{"formula": "gas-phase reaction Pt(MeCp)Me3 → Pt(MeCp)Me2 + Me", "xc": "r2SCAN-D4//PBE0-D3(BJ)", "remark": "not checked against measurements", "BDE_298 [kJ/mol]": 201.5}
{"formula": "gas-phase reaction IrCp(cod) → IrCp + cod", "case": "cod: 1,5-cyclooctadiene", "xc": "ωB97M(2)//PBE0-D3(BJ)", "remark": "not checked against measurements", "BDE_298 [kJ/mol]": 535.3}
{"formula": "gas-phase reaction SnMe3(CH2tBu) → SnMe3 + CH2tBu", "xc": "PBE0-D3(BJ)", "BDE_298 [kJ/mol]": 270.4, "ΔrS(298 K, 1 bar) [J/(mol K)]": 194}
{"formula": "gas-phase reaction Zr(iPr)(NMe2)3 → Zr(NMe2)3 + iPr", "xc": "ωB97M-V//PBE0-D3(BJ)", "remark": "not checked against measurements", "BDE_298 [kJ/mol]": 271.1, "ΔGr at 298 K and 1 bar [kJ/mol]": 215, "ΔGr at 500 K and 1 bar [kJ/mol]": 176, "ΔGr at 700 K and 1 bar [kJ/mol]": 138}
{"formula": "gas-phase reaction VCl3(NCO) → VCl3 + NCO", "xc": "r2SCAN-D4//PBE0-D3(BJ)", "remark": "not checked against measurements", "BDE_298 [kJ/mol]": 341.1}
{"formula": "gas-phase reaction Ti(NMe2)(OMe)3 → Ti(OMe)3 + NMe2", "xc": "r2SCAN-D4//PBE0-D3(BJ)", "remark": "not checked against measurements", "BDE_298 [kJ/mol]": 294.3}
{"formula": "gas-phase reaction Ru(thd)2 → Ru(thd) + thd", "case": "thd: 2,2,6,6-tetramethyl-3,5-heptanedionato", "xc": "ωB97M(2)//PBE0-D3(BJ)", "remark": "not checked against measurements; a ground state's spin is unsure", "BDE_298 [kJ/mol]": 463.6}
{"formula": "gas-phase reaction Ti(NMe2)3(SH) → Ti(NMe2)3 + SH", "xc": "r2SCAN-D4//PBE0-D3(BJ)", "remark": "not checked against measurements", "BDE_298 [kJ/mol]": 368.8}
{"formula": "gas-phase reaction Li(tfac) → Li + tfac", "case": "tfac: trifluoroacetylacetonato", "xc": "r2SCAN-D4//PBE0-D3(BJ)", "remark": "not checked against measurements", "BDE_298 [kJ/mol]": 491.5}
{"formula": "gas-phase reaction SbMe2(SiMe3) → SbMe2 + SiMe3", "xc": "r2SCAN-D4//PBE0-D3(BJ)", "BDE_298 [kJ/mol]": 232.4}
{"formula": "the gas-phase reaction ScCp2(NHtBu) → ScCp2 + NHtBu", "xc": "ωB97M(2)//PBE0-D3(BJ)", "remark": "not checked against measurements", "BDE_298 [kJ/mol]": 365.0}
{"formula": "gas-phase reaction SiMe2(NH2)2 → SiMe(NH2)2 + Me", "xc": "CCSD(T)//PBE0-D3(BJ)", "BDE_298 [kJ/mol]": 387.2}
{"formula": "the gas-phase reaction Ta(NEt)Br3 → Ta(NEt)Br2 + Br", "xc": "r2SCAN-D4//PBE0-D3(BJ)", "BDE_298 [kJ/mol]": 411.3}
{"formula": "gas-phase reaction NbF5(SMe2) → NbF5 + Me2S", "xc": "ωB97M-V//PBE0-D3(BJ)", "remark": "not checked against measurements", "BDE_298 [kJ/mol]": 86.9, "ΔGr at 298 K and 1 bar [kJ/mol]": 41, "ΔGr at 500 K and 1 bar [kJ/mol]": 8, "ΔGr at 700 K and 1 bar [kJ/mol]": -23}
{"formula": "gas-phase reaction GaCp → Ga + Cp", "xc": "PBE0-D3(BJ)", "remark": "not checked against measurements", "BDE_298 [kJ/mol]": 348.9, "ΔrS(298 K, 1 bar) [J/(mol K)]": 151}
{"formula": "gas-phase reaction SiHEt3 → SiHEt2 + Et", "xc": "ωB97M-V//PBE0-D3(BJ)", "BDE_298 [kJ/mol]": 370.5, "ΔGr at 298 K and 1 bar [kJ/mol]": 310, "ΔGr at 500 K and 1 bar [kJ/mol]": 268, "ΔGr at 700 K and 1 bar [kJ/mol]": 227}
{"formula": "gas-phase reaction WO2Me2 → WO2Me + Me", "xc": "CCSD(T)//PBE0-D3(BJ)", "BDE_298 [kJ/mol]": 338.9}
{"formula": "gas-phase reaction PH2(NH2) → PH2 + NH2", "xc": "ωB97M-V//PBE0-D3(BJ)", "remark": "not checked against measurements", "BDE_298 [kJ/mol]": 324.8, "ΔGr at 298 K and 1 bar [kJ/mol]": 281, "ΔGr at 500 K and 1 bar [kJ/mol]": 250, "ΔGr at 700 K and 1 bar [kJ/mol]": 220}
{"formula": "gas-phase reaction Zr(NMe2)(OMe)3 → Zr(NMe2)(OMe)2 + OMe", "xc": "CCSD(T)//PBE0-D3(BJ)", "remark": "not checked against measurements", "BDE_298 [kJ/mol]": 470.1}
{"formula": "gas-phase reaction MoF5(NCO) → MoF5 + NCO", "xc": "r2SCAN-D4//PBE0-D3(BJ)", "remark": "not checked against measurements", "BDE_298 [kJ/mol]": 276.0}
{"formula": "the gas-phase reaction InMe2(NMe2) → InMe(NMe2) + Me", "xc": "ωB97M(2)//PBE0-D3(BJ)", "remark": "not checked against measurements", "BDE_298 [kJ/mol]": 272.8}
{"formula": "gas-phase reaction LaCp2(iPr) → LaCp2 + iPr", "xc": "ωB97M-V//PBE0-D3(BJ)", "remark": "not checked against measurements", "BDE_298 [kJ/mol]": 248.9, "ΔGr at 298 K and 1 bar [kJ/mol]": 192, "ΔGr at 500 K and 1 bar [kJ/mol]": 152, "ΔGr at 700 K and 1 bar [kJ/mol]": 114}
{"formula": "gas-phase reaction InH2(hmds) → InH2 + hmds", "case": "hmds: bis(trimethylsilyl)amido", "xc": "PBE0-D3(BJ)", "remark": "not checked against measurements", "BDE_298 [kJ/mol]": 329.8, "ΔrS(298 K, 1 bar) [J/(mol K)]": 185}
{"formula": "gas-phase reaction AsHCl2 → AsCl2 + H", "xc": "r2SCAN-D4//PBE0-D3(BJ)", "BDE_298 [kJ/mol]": 264.5}